Calculated properties

Crystal	Case	Method	Remark	Result
amorphous Ga-Zn-O with Ga:Zn = 1:5	Zn atom (bonded to 4 O; 3.30 Å from the defect) at an O vacancy holding one H (charge -1; as H on metal; the missing O was bonded to 1 Ga and 3 Zn; nearest metals Zn at 1.4 Å, Zn at 1.9 Å, Zn at 2.0 Å, Ga at 2.3 Å and Zn at 3.3 Å)	LAK on r2SCAN geometries	such values missed their lab check; a learned potential made the glass; it may ionize in a larger cell; metals trap two of the electrons, and in HSE06 such forms are almost never as stable as charge +1	⁶⁷Zn quadrupolar coupling constant C_Q 20.0 MHz
a-InGaZnO₄ (low density, 4.75 g/cc)	Zn atom (bonded to 4 O at 1.90 to 2.16 Å) (the lower in coupling of 2 such), pristine, quenched model 1	LAK on r2SCAN geometries	such values missed their lab check; a learned potential made the glass	⁶⁷Zn quadrupolar coupling constant C_Q 26.9 MHz
amorphous In-Ga-Zn oxide (In:Ga:Zn = 5:1:6)	Zn atom (neighbours O at 1.97, 1.98 and 2.12 Å; H at 1.60 Å; nearest metal Zn at 2.59 Å; 1.6 Å from the defect) at interstitial H (charge -1; as H on metal; nearest metals Zn at 1.6 Å, Zn at 1.7 Å, In at 2.7 Å, In at 3.4 Å and Ga at 3.6 Å)	r²SCAN	such values missed their lab check; a learned potential made the glass; usually not the lowest form at this charge; includes a lasting rearrangement of the glass	⁶⁷Zn quadrupolar coupling constant C_Q 29.4 MHz; EFG asymmetry parameter η 0.56
amorphous In-Zn-O with In:Zn = 1:5	Zn atom (bonded to 4 O; to 5 O without the defect; 2.27 Å from the defect) at an O vacancy holding one H (charge +1; as H on metal; the missing O was bonded to 4 Zn; nearest metals Zn at 1.8 Å, Zn at 1.8 Å, Zn at 2.4 Å, Zn at 2.9 Å and Zn at 3.1 Å)	r²SCAN	such values missed their lab check; a learned potential made the glass	⁶⁷Zn quadrupolar coupling constant C_Q -21.0 MHz; EFG asymmetry parameter η 0.20
amorphous In-Ga-Zn oxide (In:Ga:Zn = 2:1:2)	Zn atom (bonded to 4 O; 3.98 Å from the defect) at an O vacancy (charge 0; the missing O was bonded to 3 In and 1 Ga; nearest metals Ga at 1.6 Å, In at 1.9 Å, In at 2.4 Å, In at 2.4 Å and Ga at 3.5 Å)	LAK on r2SCAN geometries	such values missed their lab check; a learned potential made the glass	⁶⁷Zn quadrupolar coupling constant C_Q 25.4 MHz
amorphous 4:2:3 indium-gallium-zinc oxide	Zn atom (bonded to 4 O; 3.51 Å from the defect) at interstitial H (charge -1; as a hydroxyl; nearest metals Ga at 2.3 Å, Zn at 2.5 Å, Zn at 2.5 Å, Zn at 2.5 Å and Ga at 2.6 Å)	HSE06 on r2SCAN geometries	such values missed their lab check; a learned potential made the glass; it may ionize in a larger cell; metals trap two of the electrons, and in HSE06 such forms are almost never as stable as charge +1	⁶⁷Zn quadrupolar coupling constant C_Q -28.4 MHz
amorphous Ga-Zn oxide (Ga:Zn = 1:1)	Zn atom (bonded to 4 O; 3.00 Å from the defect) at interstitial H (charge -1; as H on metal; nearest metals Zn at 1.6 Å, Ga at 2.6 Å, Zn at 2.6 Å, Zn at 3.0 Å and Ga at 3.1 Å)	HSE06 on r2SCAN geometries	such values missed their lab check; a learned potential made the glass; usually not the lowest form at this charge; the sign means little, as η is near 1	⁶⁷Zn quadrupolar coupling constant C_Q 15.7 MHz
amorphous 2:2:1 indium-gallium-zinc oxide	Zn atom (bonded to 4 O at 1.95 to 2.05 Å), pristine, quenched model 8	r²SCAN	such values missed their lab check; a learned potential made the glass	⁶⁷Zn quadrupolar coupling constant C_Q -11.9 MHz; EFG asymmetry parameter η 0.70
amorphous 1:1:2 indium-gallium-zinc oxide	Zn atom (bonded to 4 O; 3.56 Å from the defect) at an O vacancy (charge +2; the missing O was bonded to 1 In and 3 Zn; nearest metals Zn at 2.0 Å, Zn at 2.0 Å, Zn at 2.3 Å, In at 2.4 Å and In at 3.3 Å)	LAK on r2SCAN geometries	such values missed their lab check; a learned potential made the glass; includes a lasting rearrangement of the glass	⁶⁷Zn quadrupolar coupling constant C_Q 13.0 MHz
amorphous In-Zn-O with In:Zn = 1:3	Zn atom (bonded to 4 O; 2.90 Å from the defect) at an O vacancy holding one H (charge -1; as H on metal; the missing O was bonded to 1 In and 3 Zn; nearest metals Zn at 1.5 Å, Zn at 2.0 Å, Zn at 2.1 Å, In at 2.1 Å and In at 3.5 Å)	HSE06 on r2SCAN geometries	such values missed their lab check; a learned potential made the glass; it may ionize in a larger cell; metals trap two of the electrons, and in HSE06 such forms are almost never as stable as charge +1	⁶⁷Zn quadrupolar coupling constant C_Q 17.6 MHz
amorphous 1:1:4 indium-gallium-zinc oxide	Zn atom (bonded to 5 O at 2.06 to 2.18 Å), pristine, quenched model 2	LAK on r2SCAN geometries	such values missed their lab check; a learned potential made the glass	⁶⁷Zn quadrupolar coupling constant C_Q -6.6 MHz
amorphous In-Zn-O with In:Zn = 1:2	Zn atom (bonded to 4 O; 2.52 Å from the defect) at interstitial H (charge -1; as a hydroxyl; nearest metals Zn at 2.5 Å, Zn at 2.5 Å, Zn at 2.7 Å, In at 2.9 Å and Zn at 3.1 Å)	LAK on r2SCAN geometries	such values missed their lab check; a learned potential made the glass; it may ionize in a larger cell; metals trap two of the electrons, and in HSE06 such forms are almost never as stable as charge +1; includes a lasting rearrangement of the glass	⁶⁷Zn quadrupolar coupling constant C_Q 13.1 MHz
amorphous 3:1:1 indium-gallium-zinc oxide	Zn atom (bonded to 4 O at 1.92 to 2.10 Å), pristine, quenched model 1	LAK on r2SCAN geometries	such values missed their lab check; a learned potential made the glass	⁶⁷Zn quadrupolar coupling constant C_Q 29.6 MHz
amorphous 2:1:1 indium-gallium-zinc oxide	Zn atom (bonded to 4 O; 2.45 Å from the defect) at interstitial H (charge -1; as H on metal; nearest metals In at 1.7 Å, In at 2.1 Å, Zn at 2.5 Å, In at 3.2 Å and In at 3.4 Å)	r²SCAN	such values missed their lab check; a learned potential made the glass; usually not the lowest form at this charge; includes a lasting rearrangement of the glass	⁶⁷Zn quadrupolar coupling constant C_Q -15.5 MHz; EFG asymmetry parameter η 0.74
amorphous 2:1:3 indium-gallium-zinc oxide	Zn atom (neighbours O at 1.92 and 1.92 Å; H at 1.55 Å; nearest metal Zn at 2.90 Å; 1.55 Å from the defect) at an O vacancy holding two H (charge 0; as two H on metals; the missing O was bonded to 1 In and 2 Zn; nearest metals Zn at 2.2 Å, In at 2.2 Å, Zn at 2.4 Å, In at 2.9 Å and Zn at 3.2 Å)	LAK on r2SCAN geometries	such values missed their lab check; a learned potential made the glass	⁶⁷Zn quadrupolar coupling constant C_Q 58.6 MHz; EFG asymmetry parameter η 0.40
amorphous Ga-Zn-O with Ga:Zn = 5:1	Zn atom (bonded to 4 O at 1.91 to 2.06 Å), pristine, quenched model 2	r2SCAN with semicore states	such values missed their lab check; a learned potential made the glass	⁶⁷Zn quadrupolar coupling constant C_Q -25.1 MHz